Crystal & Space group & System & Theory & Remark & Result \\
\hline
Cd3Hg2Te5 & Cm & neutral Cd interstitial, 30-atom cell, from the pure elements & GGA-PBEsol & - & energy of formation 0.72 eV \\
Sc2AsPS8 & P1 & - & HSE06+D3 & - & formation energy referenced to the P-1 phases of ScPS4 and ScAsS4 1.986 meV/atom \\
SrIrNiZn & R3m & - & r²SCAN & - & N(E) within ~0.4 eV of EF 0.604 states/eV per atom \\
Al3B2As5 & Imm2 & (100) face, 7.4 Å film & HISS & - & valence band maximum below the vacuum level 5.90 eV \\
Ge2ZrF8 & C2/m & - & r²SCAN+rVV10 & - & formation energy from the elements -2.99 eV per atom \\
RhAg8 & I4/mmm & neutral Ag vacancy (next to 10 Ag and 2 Rh), 27-atom cell, Rh-rich & r²SCAN & - & energy of formation 1.26 eV \\
Pd-Ag compound Pd7Ag2 & - & (10-11) film, about 11 Å thick ({311} on the underlying cubic axes) & HSE & - & N(E) within ~0.2 eV of EF 0.795 states/eV per atom \\
rhombohedral KO3I & R3m & (11-20) face, 12.3 Å film & GGA-PBEsol & - & valence band maximum below the vacuum level 5.97 eV \\
Zn4STe3 & I-42m & (100) face, 8.8 Å film & GGA-PBEsol & - & surface energy σ 0.72 J/m^2 \\
Cr-Ru compound CrRu3 & P-6m2 & (11-20) face, 4.0 Å film & HSE & doubtful: it includes the strain energy of another functional's geometry & surface energy σ 2.98 J/m^2 \\
Rb2NiH4 (rubidium nickel hydride) & - & (100) film, about 9 Å thick (on the ordered crystal's own axes) & LDA+U & - & calculated electronic band gap 2.36 eV \\
Au-Cu compound Au3Cu2 & R-3m & - & BEEF-vdW & - & N(E) within ~0.4 eV of EF 0.308 states/eV per atom \\
Sc-Hf-Rh-Zn compound ScHfRhZn & F-43m & neutral Zn monovacancy (VZn), 32-atom cell & GGA-PBEsol & - & N(E) within ~0.4 eV of EF 0.707 states/eV per atom \\
In2Al3P3As2 & Cm & (010) surface, 8.1 Å film & r²SCAN & - & surface energy σ 0.78 J/m^2 \\
RbNaPb2As2 (rubidium sodium lead arsenide) & P3m1 & (11-20) face, 6.4 Å film & GGA-PBEsol & - & E_vac − E_CBM 3.19 eV \\
Bi4S3Te3 & Cm & - & r²SCAN+D3(BJ) & - & unit-cell edge length a 7.264 angstrom; lattice constant b 4.194 angstrom; cell parameter along the c axis 19.98 angstrom \\